DFT results

- NaB6(100) surface (Pm-3m): r2SCAN meta-GGA surface energy σ 1.51 J/m²